ZnAgSrBa (#38) by r2SCAN meta-GGA → elastic constant (C44) 9.6 GPa, elastic constant (C55) 10.7 GPa, elastic constant (C66) 8.5 GPa
C8H4ClN2OTl (#14) by r²SCAN+rVV10 → elastic constant (C44) 12.1 GPa, elastic constant (C55) 2.8 GPa, elastic constant (C66) 5.5 GPa, elastic constant (C15) -0.1 GPa, elastic constant (C25) 0.4 GPa, elastic constant (C35) 1.8 GPa
PdC10N2H10I2 (#12) by r²SCAN+rVV10 → elastic constant (C46) -4.0 GPa
post-perovskite Fe2O3 (Cmcm) by r²SCAN+U (remark: elastically unstable) → elastic constant (C11) 490 GPa, elastic constant (C12) 115 GPa, elastic constant (C13) 122 GPa, elastic constant (C22) 372 GPa, elastic constant (C23) 136 GPa, elastic constant (C33) 235 GPa
C-type AlP3O9 (#9) by r2SCAN meta-GGA → elastic constant (C46) -1.4 GPa
LiH2AsO4 (#33) by r2SCAN meta-GGA → elastic constant (C44) 19.9 GPa, elastic constant (C55) 16.9 GPa, elastic constant (C66) 19.6 GPa
InMg3Ca2 (#166) by r2SCAN meta-GGA → elastic constant (C11) 69.5 GPa, elastic constant (C12) 18.6 GPa, elastic constant (C13) 17.2 GPa, elastic constant (C33) 74.3 GPa, elastic constant (C44) 24.2 GPa, elastic constant (C14) 6.2 GPa
InPdSc2 (#123) by r2SCAN meta-GGA → elastic constant (C11) 135 GPa, elastic constant (C12) 65.7 GPa, elastic constant (C13) 78.2 GPa, elastic constant (C33) 103 GPa, elastic constant (C44) 51.3 GPa, elastic constant (C66) 47.6 GPa
CaBi2TeO8 (Cmmm) by r2SCAN meta-GGA → elastic constant (C44) 50.9 GPa, elastic constant (C55) 46.9 GPa, elastic constant (C66) 26.1 GPa
Mo5W (#65) by r2SCAN meta-GGA → elastic constant (C44) 169 GPa, elastic constant (C55) 113 GPa, elastic constant (C66) 113 GPa
Pt4Mn (#87) by r2SCAN meta-GGA → elastic constant (C11) 309 GPa, elastic constant (C12) 173 GPa, elastic constant (C13) 197 GPa, elastic constant (C33) 294 GPa, elastic constant (C44) 101 GPa, elastic constant (C66) 69.5 GPa
NdMnAsO (P4/nmm) by r2SCAN meta-GGA → elastic constant (C11) 165 GPa, elastic constant (C12) 42.5 GPa, elastic constant (C13) 46.7 GPa, elastic constant (C33) 102 GPa, elastic constant (C44) 33.8 GPa, elastic constant (C66) 56.4 GPa